Computed values

Crystal & Symmetry & System & Method & Result \\
\hline
NiNb$_{4}$ & C2/m, No. 12 & - & LDA & density of states within about 0.2 eV of the Fermi level 0.969 states/eV per atom \\
Rb2PdOSe & Imm2 & +1.8% shear strain between [010] and [001] & HSE06 & mean distance to the nearest neighbour 2.488 Å; shortest distance from Pd to its first shell of neighbours 2.169 Å; longest distance from Pd to its first shell of neighbours 2.403 Å \\